{"compound": "an interstitial N2 molecule in amorphous In-Ga-Zn oxide (In:Ga:Zn = 2:2:1)", "system": "at a site beside a void where it rests at charge 0 as an N2 molecule, with N bonded to no metal, and N bonded to no metal, Fermi level at the conduction band minimum, against N2 gas", "method": "HISS", "remark": "a learned potential made the glass; not checked against measurements; without dispersion; one site in one model; includes a lasting rearrangement of the glass", "formation energy in charge state 0 [eV]": 0.96}
{"compound": "IrCl(ads) on (Al,Ir)-terminated IrAl(110) with Al(CH3)(ads) already present at 6.8 nm⁻²", "system": "lateral cell area: 1.02 nm²", "method": "optB88-vdW//rev-vdW-DF2", "remark": "the same calculation in rev-vdW-DF2 missed its lab check on clean surfaces", "E_f [reference phases: Ir(s), HCl(g), H2(g)] [eV]": -1.95, "change in E_ads with respect to the pristine surface (positive = less strongly bound) [eV]": -1.91}